Simulation summary

r²SCAN gives monoclinic BaC2 in C2/c a dE_g/dP of -115 meV/GPa, a calculated volumetric deformation potential of the energy gap of 4.56 eV, a calculated logarithmic volume derivative of the minimum direct bandgap of 4.11 eV and an inverse volume compressibility of 39.8 GPa.

r2SCAN+U gives Rb2V4O9 in P42/m a dE_g/dP of -1.4 meV/GPa, a calculated volumetric deformation potential of the energy gap of 0.05 eV, a calculated logarithmic volume derivative of the minimum direct bandgap of 0.07 eV, a d ln M/d ln V of 0.10 and an inverse volume compressibility of 38.7 GPa.